| crystal | case | method | remark | result |
|---|---|---|---|---|
| CH3NH* → CH3* + NH* on Si-terminated PtSi(011) (b < a < c) | - | optB88-vdW//rev-vdW-DF2 | not checked against measurements; the surface itself rearranges | reaction energy (each species adsorbed separately) -0.08 eV |
| reaction HCl* → Cl* + H* on Si-terminated CoSi2(111) precovered with 2.0 Co(Cp) per nm² | supercell area of 1.49 nm² | optB88-vdW//rev-vdW-DF2 | not checked against measurements | reaction energy (each species adsorbed separately) -1.04 eV |
| bond-breaking step that turns adsorbed SiHI2 into adsorbed SiI2 plus hydrogen adatom on Ni/Si-terminated NiSi(111) | - | r2SCAN+rVV10//rev-vdW-DF2 | not checked against measurements; the surface itself rearranges; a bond is so stretched that an adsorbate may be little more than its pieces | reaction energy (each species adsorbed separately) -0.96 eV |
| hydrogenated amorphous silicon carbon nitride (SiCN:H) with 39 at.% H (model composition Si36N22C28H54) | reaction Si-CH3 + CH3OH → Si-OCH3 + CH4 of one molecule with one Si-CH3 bond, a single typical 1.87 Å bond between the attacked Si (bound to 1 N, 3 C) and the leaving C (bound to 3 H, 1 Si, angles to the bond 111°, 111°, 112°) | PBE0-D3(BJ) on r2SCAN+rVV10 geometries | the same calculation in r2SCAN+rVV10 missed its lab check on reaction energies; the glass is a bond-switching model | reaction energy (from the free gas and the empty glass, with the by-product removed to the gas, negative if favourable) -1.24 eV |
| reaction Al(CH3CH(CH2)CH3)2(Me-amd)* → Al(CH3CH(CH2)CH3)(Me-amd)* + CH3CH(CH2)CH3* on Al-terminated RuAl(100) | Me-amd: N,N'-dimethylacetamidinate | optB88-vdW//rev-vdW-DF2 | this method puts whole depositions too far uphill | reaction energy (each species adsorbed separately) -0.37 eV |
| dissociation of adsorbed Si3H8 into SiH3SiHSiH3* and H* on Si-terminated NiSi2(111) | - | optB88-vdW//rev-vdW-DF2 | not checked against measurements | reaction energy (each species adsorbed separately) -0.74 eV |
| Cl-terminated Si0.5Ge0.5(100)-(2×1) (one Cl per dimer atom) | reaction SiH2Cl2 → SiH2Cl* + Cl* (opening one of the surface's Si-Ge bonds), surface cell area 1.22 nm² | rev-vdW-DF2//r2SCAN+rVV10 | not checked against measurements; one random arrangement of the alloy | reaction energy (from the separated reactants to the adsorbed products) 1.15 eV |
| O-Ru(CO)3(tmm·H)* on amorphous TiO2 (4.1 OH nm⁻²) formed by chemisorption of Ru(tmm)(CO)3 at a surface O-H site | reaction Ru(CO)3(tmm·H)* + H2 → RuH(CO)3(tmm·H)* + H* (with that H on an atom that held the fragment, and then RuC7H8O3 leaves to the gas), surface cell area 1.46 nm² | r2SCAN+rVV10 | not checked against measurements; one patch of a glass that a learned potential made | reaction energy (from the separated reactants to the adsorbed products) -0.38 eV; reaction energy (from the separated reactants to the separated products) 0.50 eV; desorption energy of the gaseous product 0.88 eV |
| dissociation of adsorbed SiCl2F2 into SiCl2F* and F* on Si-terminated Mo3Si(110) | - | optB88-vdW//rev-vdW-DF2 | not checked against measurements | reaction energy (each species adsorbed separately) -0.77 eV |
| amorphous Al2O3 surface bearing 7.2 OH groups per nm² | reaction O-H* + MoO2Cl2 → O-MoO2Cl* + HCl at a full inhibitor layer of HCOOH (bound by HCOOH + OH* → CHO2* + H2O; 4.5 per nm²), surface cell area 1.11 nm² | ωB97M-V//r2SCAN+rVV10 | not checked against measurements; one patch of a glass that a learned potential made; the slab has a lower form | reaction energy (from the separated reactants to the adsorbed products) 0.34 eV; reaction energy (from the separated reactants to the separated products) 0.20 eV |
| TiN(100) (clean surface) | reaction GaMe3 → C3H8Ga* + H* (by C-H scission, on the surface's metal atoms; GaMe3 = trimethylgallium), surface cell area 1.16 nm² | r2SCAN+rVV10 | not checked against measurements | reaction energy (from the separated reactants to the adsorbed products) -0.57 eV |
| reaction (EtCp)* → cyclo[C(CHCH3)CHCHCHCH]* + H* on Al/Co-terminated CoAl(110) | - | RPBE//rev-vdW-DF2 | not checked against measurements | reaction energy (each species adsorbed separately) -0.24 eV |
| clean W(110) surface | reaction [C4H7O]* + Hf(MeCp)2Me(OMe) → Me* + [C4H7O]Hf(MeCp)2(OMe)* (Hf(MeCp)2Me(OMe) = methoxo(methyl)bis(methylcyclopentadienyl)hafnium) at a full inhibitor layer of butanal (bound by butanal → C4H7O* + ½ H2; 4.0 per nm²), less one molecule per cell,, surface cell area 1.48 nm² | rev-vdW-DF2//r2SCAN+rVV10 | not checked against measurements | reaction energy (from the separated reactants to the adsorbed products) -0.82 eV |
| reaction Ru(hfac)2(CO)2* + H* → Ru(hfac)(CO)2* + Hhfac* on Ru(0001) | Hhfac: hexafluoroacetylacetone (enol), hfac: hexafluoroacetylacetonate | rev-vdW-DF2 | this method puts whole depositions too far uphill | reaction energy (each species adsorbed separately) -1.21 eV |
| surface reaction CH3C(CH3)O* + O* ⟶ CH3C(CH2)O* + OH* on the Mo(110) slab | - | optB88-vdW//rev-vdW-DF2 | not checked against measurements | reaction energy (each species adsorbed separately) 0.55 eV |
| (110) facet of MgF2 | ligand transfer F* + Hacac → acac* + HF, which hands acac to a top Mg atom (originally bonded to 5 F), 1.58 nm² supercell | RPBE//r2SCAN+rVV10 | not checked against measurements; the product has a lower form | reaction energy (from the separated reactants to the separated products) 1.25 eV; desorption energy of the gaseous product 0.21 eV |
| SiCl2OH* dissociation to SiClOH* + Cl* over the hexagonal MoSi2(10-11) surface with Si termination | - | rev-vdW-DF2 | not checked against measurements | reaction energy (each species adsorbed separately) -0.38 eV |
| the reaction CH3C(O)CHCHCHCH* + O* → CH3C(O)CHCCHCH* + OH* on Ir(111) | - | RPBE//rev-vdW-DF2 | not checked against measurements | reaction energy (each species adsorbed separately) -0.08 eV |
| amorphous H12Si108 (a-Si:H, 10 at.% H) | reaction Si-H + H2 → Si-H + H2 of one molecule with one Si-H bond, at one 1.5 Å bond picked for a low product, with the attacked Si bonded to 1 H and 3 Si, and the leaving H to 1 Si | rev-vdW-DF2 on r2SCAN+rVV10 geometries | the same calculation in r2SCAN+rVV10 missed its lab check on reaction energies; a learned potential made the glass; some cells of the glass have a lower form; an exchange, so it measures only a rearrangement of the glass; counted from a lower form of the glass | reaction energy (from the free gas and the empty glass, with the by-product removed to the gas, negative if favourable) 0.00 eV |
| fragmentation Ta(NH3)I3(a) → TaI3(a) + NH3(a) on (10-11)-oriented ε-TaN with nitrogen termination | - | rev-vdW-DF2 | this method puts whole depositions too far uphill | reaction energy (each species adsorbed separately) -0.75 eV |
| the reaction CH2C* → CHC* + H* on Rh(211) | - | optB88-vdW//rev-vdW-DF2 | not checked against measurements | reaction energy (each species adsorbed separately) -0.46 eV |
| the reaction cyclo[CH(SiH3)CHCHCHCH]* → (Cp)* + SiH3* on Sc/Si-terminated ScSi(010) (axes c < a < b) | - | r2SCAN+rVV10//rev-vdW-DF2 | not checked against measurements; the program warned about an electronic state | reaction energy (each species adsorbed separately) -0.84 eV |
| reaction C2* → 2 C* on Si-terminated C54-TiSi2(111) | - | rev-vdW-DF2 | not checked against measurements; the surface itself rearranges | reaction energy (each species adsorbed separately) -0.51 eV |
| elementary step Al(CH3CH(CH2)CH3)2* + TiF4* → Al(CH3CH(CH2)CH3)2F* + TiF3* over Al3Ti(110) with Al termination | - | rev-vdW-DF2 | this method puts whole depositions too far uphill | reaction energy (each species adsorbed separately) 0.49 eV |
| clean Pt(111) surface | reaction pyridine → C5H4N* + H* (by C-H scission), surface cell area 1.07 nm² | rev-vdW-DF2//r2SCAN+rVV10 | not checked against measurements; its electronic state is in doubt | reaction energy (from the separated reactants to the adsorbed products) -1.65 eV |
| clean Co(0001) surface | reaction Ru(EtCp)2 → C14H17Ru* + H* (by C-H scission; Ru(EtCp)2 = bis(ethylcyclopentadienyl)ruthenium) at a full inhibitor layer of bis(dimethylamino)dimethylsilane (bound by SiMe2(NMe2)2 → SiC6H17N2* + ½ H2; 0.7 per nm²), surface cell area 1.47 nm² | r2SCAN+rVV10 | not checked against measurements; no path to this product was searched; the inhibitors move aside, over an unknown barrier | reaction energy (from the separated reactants to the adsorbed products) -2.18 eV |
| CH3OH_ad → CH2OH_ad + H_ad on RhSi(011) (MnP-type, Si-terminated, axes b < a < c) | - | RPBE//rev-vdW-DF2 | not checked against measurements | reaction energy (each species adsorbed separately) 0.21 eV |
| the reaction Ni(CO)3* → Ni(CO)2* + CO* on Al/Ni-terminated NiAl(110) precovered with 5.3 Al(CH3) per nm² | 0.94 nm² cell | r2SCAN+rVV10//rev-vdW-DF2 | this method puts whole depositions too far uphill | reaction energy (each species adsorbed separately) -0.75 eV |
| amorphous SiO2 surface bearing 4.1 OH groups per nm² | reaction [C4H7O2]* + Ru(tmm)(CO)3 → [C4H7O2]Ru(tmm)(CO)2* + CO (Ru(tmm)(CO)3 = tricarbonyl(trimethylenemethane)ruthenium) at a full inhibitor layer of butanoic acid (bound by nPrCOOH + OH* → C4H7O2* + H2O; 3.4 per nm²), surface cell area 1.45 nm² | optB88-vdW//r2SCAN+rVV10 | not checked against measurements; one patch of a glass that a learned potential made; the slab has a lower form | reaction energy (from the separated reactants to the adsorbed products) 0.57 eV; reaction energy (from the separated reactants to the separated products) 0.85 eV |
| clean Ge(001)-2×1, with its top layer of Sb | reaction 2 Sb (top layer) → Sb2(g) + a dimer vacancy (desorption of a group V dimer) at the two atoms of one dimer (bare Sb and bare Sb), 2.56 nm² cell | r2SCAN+rVV10 | not checked against measurements; for the first to leave a perfect terrace | reaction energy (to the separated products) 5.18 eV |
| NH2/NH-terminated amorphous Si3N4 (4.3 NH2/nm², 4.3 NH/nm²) | reaction Ru(tmm)(CO)3 → Ru(tmm)(CO)2* + CO (Ru(tmm)(CO)3 = tricarbonyl(trimethylenemethane)ruthenium) at a full inhibitor layer of HCOOH (bound by HCOOH + NH2* → CHO2* + NH3; 4.3 per nm²), less one molecule per cell,, surface cell area 1.16 nm² | ωB97M-V//r2SCAN+rVV10 | not checked against measurements; its edge-sharing tetrahedra may be unusually reactive; one patch of a glass that a learned potential made; the slab has a lower form | reaction energy (from the separated reactants to the adsorbed products) 0.25 eV |
| the reaction NH3* → NH2* + H* on Al/Sc-terminated Al3Sc(111) | - | rev-vdW-DF2 | not checked against measurements | reaction energy (each species adsorbed separately) -0.44 eV |